Computed values

Li<sub>2</sub>ReO<sub>4</sub> (space group Cmce, orthorhombic)
functional: DFT-PBEsol
mass per unit volume: 6.15 g/cm^3
total density of states (TDOS) at E<sub>F</sub>: 0.31 per eV per atom

MgCoGe (space group Imma, orthorhombic)
functional: DFT-r2SCAN
mass per unit volume: 5.97 g/cm^3
cohesive energy per atom: 3.53 eV atom⁻¹
total density of states (TDOS) at E<sub>F</sub>: 0.365 per eV per atom

V3CoB2 (space group Pmm2)
functional: DFT-r2SCAN
mass per unit volume: 6.42 g/cm^3
energy above the lowest-energy combination of other phases: 46 meV per atom
cohesive energy per atom: 5.80 eV atom⁻¹
total density of states (TDOS) at E<sub>F</sub>: 0.48 per eV per atom

Na2Ba2Pt12Ga3 (space group C2/m)
functional: DFT-r2SCAN
mass per unit volume: 13.97 g/cm^3
energy above the lowest-energy combination of other phases: 52 meV per atom
cohesive energy per atom: 4.96 eV atom⁻¹
total density of states (TDOS) at E<sub>F</sub>: 0.41 per eV per atom

Sm<sub>3</sub>Bi<sub>5</sub> (space group I4/mmm, tetragonal)
functional: DFT-r2SCAN
mass per unit volume: 9.73 g/cm^3
energy above the lowest-energy combination of other phases: 114 meV per atom
total density of states (TDOS) at E<sub>F</sub>: 0.49 per eV per atom

Y<sub>3</sub>Pt<sub>2</sub>HgPb<sub>3</sub> (space group I-4m2, tetragonal), no spin
functional: DFT-r2SCAN
mass per unit volume: 10.45 g/cm^3
cohesive energy per atom: 4.48 eV atom⁻¹
total density of states (TDOS) at E<sub>F</sub>: 0.40 per eV per atom

La<sub>2</sub>Ni<sub>6</sub>Cu<sub>11</sub> (space group R-3m, rhombohedral)
functional: DFT-r2SCAN
mass per unit volume: 8.66 g/cm^3
energy above the lowest-energy combination of other phases: 45 meV per atom
cohesive energy per atom: 4.24 eV atom⁻¹
total density of states (TDOS) at E<sub>F</sub>: 0.46 per eV per atom

KNiAsO<sub>4</sub> (space group R-3, rhombohedral)
functional: r2SCAN+rVV10
mass per unit volume: 3.89 g/cm^3
energy above the lowest-energy combination of other phases: -53 meV per atom
cohesive energy per atom: 4.53 eV atom⁻¹